| formula | symmetry | theory | volume [Å³/atom] |
|---|---|---|---|
| LaMoN3 | P21/m | HSE06 hybrid DFT | 16.7 |